First-principles data

At the HSE06 on r2SCAN geometries level, an O atom (bonded to 1 In and 2 Ga; 3.92 Å from the defect) at interstitial H (charge +1; as a hydroxyl; nearest metals Ga at 2.4 Å, Ga at 2.5 Å, In at 2.6 Å, Ga at 2.7 Å and In at 3.0 Å) in In-Ga-Zn oxide (amorphous, 1:2:1 metal atomic ratio) (remark: such values missed their lab check; a learned potential made the glass) shows a ¹⁷O NMR quadrupolar coupling parameter C_Q of 6.34 MHz.
At the PBEsol level, ZrO₂:Y,H (P21/c monoclinic) with 3.12% cation-site Y and 1.56% anion-site H (zero pressure, one Zr₃₁YO₆₃H SQS) (remark: not checked against measurements) shows an energy relative to the polar orthorhombic Pca2_1 phase of -49.4 meV per formula unit.